Calculated properties

Calculations on the (010) facet of Fe<sub>2</sub>Nb<sub>2</sub>O<sub>7</sub> (space group C2/m) (8.1 Å thick film) with HSEsol yield a theoretical energy band gap of 2.72 eV. With HSE06, we obtain for the (10-10) surface of LaPtPdIn (space group P63mc) (12.0 Å film) a theoretical energy band gap of 0.00 eV.